Calculated properties

* H4SnNBr3 in R3: HSE06 hybrid DFT theoretical smallest valence-to-conduction band gap at the same k-point 2.908 eV, hole effective mass (harmonic mean over directions) 0.381 m₀